First-principles data

* SrTe2O6 in R3: rVV10 second-order elastic constant C44 27.80 GPa, highest zone-center phonon frequency of the computed cell 648.5 cm⁻¹, isotropic Poisson ratio (VRH) 0.314